According to r²SCAN, Ba5Mg4In4 (#2) has a density of states within about 0.4 eV of the Fermi energy of 0.770 states/eV per atom. At the GGA-PBEsol level, a neutral Ga-on-Ir antisite (site 1 of 3) in La2Ir4CuGa3 (P-4m2) (30-atom cell) shows a density of states within about 0.4 eV of the Fermi energy of 0.490 states/eV per atom. According to vdW-DF3-opt1, Bi substituting for Se in Sc4SeTe5 (C2/m) (1 in 4) has a density of states within about 0.4 eV of the Fermi energy of 0.258 states/eV per atom. According to OFR2, BaNiGe3 (#42) has a density of states within about 0.4 eV of the Fermi energy of 0.386 states/eV per atom.